DFT results

r2SCAN predicts that a neutral Zr monovacancy (12-fold site) in Zr-Mo-In compound Zr4MoIn3 (P4/mmm) (calculated in a cell of 32 atoms) has a density of states within about 0.4 eV of the Fermi level of 0.547 states/eV per atom.